{"formula": "the reaction Ru(PhEt)* → Ru(cyclo[C(CH2CH2)CHCHCHCHCH])* + H* on Ru(10-15)", "case": "PhEt: ethylbenzene", "xc": "rev-vdW-DF2", "remark": "this method missed its lab check", "forward activation barrier from the adsorbed reactant [eV]": 0.41}
{"formula": "amorphous-phase InGaZnO4", "case": "O atom (bonded to 2 In and 2 Zn; 3.87 Å from the defect) at an O vacancy holding one H (charge -1; as H on metal; the missing O was bonded to 1 In, 1 Ga and 1 Zn; nearest metals In at 1.9 Å, Ga at 2.1 Å, Zn at 2.1 Å, Ga at 2.8 Å and Ga at 3.2 Å)", "xc": "HSE06 on r2SCAN geometries", "remark": "such values missed their lab check; a learned potential made the glass; it may ionize in a larger cell; metals trap two of the electrons, and in HSE06 such forms are almost never as stable as charge +1", "nuclear quadrupole coupling constant C_Q of ¹⁷O [MHz]": -1.95}